Calculated properties

Compound & Space group & Case & Theory & Remark & Result \\
\hline
HfV$_{4}$Se$_{10}$ (hafnium vanadium selenide) & P-3m1 & - & N12 & - & net moment 0.24 μB/atom \\
GaWCN & P3m1 & - & AM05 & - & volume 12.1 Å³/atom \\
MgZnSi (magnesium zinc silicide) & F-43m & - & AM05 & without LO-TO splitting & top optical phonon 254 cm-1 \\
BPO4 & F-43m & - & GGA-PBEsol & - & energy of formation -2.31 eV/atom \\
PdIn$_{2}$ intermetallic & I4/mcm & - & HSE06 hybrid DFT & - & energy of formation -0.53 eV/atom \\
Zn$_{4}$SeS$_{3}$F$_{4}$ & P1 & - & PET-MAD-S 1.6+D3(BJ) (machine-learned potential) & - & bulk modulus 19 GPa \\
Cu2CdPbS2Se2 & C2 & +1.2% shear strain between [010] and [100] & PET-MAD-S 1.6 (machine-learned potential) & - & lowest optical phonon at the zone centre (negative if imaginary) 55.05 cm⁻¹ \\
Nb$_{5}$Mo$_{3}$ intermetallic & P4/mmm & - & HSE06 hybrid DFT & - & bulk modulus 217 GPa \\